Compound; Space group; Functional; Result
BiBO3; P213; QSGW with the vertex; "fundamental gap from vertex-corrected quasiparticle self-consistent GW 7.67 eV; smallest direct gap in vertex-corrected quasiparticle self-consistent GW 7.69 eV"
CoAu3Sb8; R-3; r2SCAN meta-GGA; mean atomic volume 23.8 Å³/atom
Sr2ScAsO6; Fm-3m; r2SCAN meta-GGA; mean atomic volume 11.9 Å³/atom
NaNb3N4; P-3m1; r2SCAN meta-GGA; K0 199 GPa